Computed values

At the HSE06 hybrid DFT level, a defect pair of a Ti-on-Hf substitution and the O vacancy in monoclinic HfO2 (O site, CN = 3 (Hf), d_avg = 2.08 Å, M = 2 μB (q = 0), 1 μB (q = -1), metastable at q = -1) shows an acceptor ionization energy (0/1−) of 4.53 eV and a charge-state transition level (0/1−) under the CBM of 1.19 eV.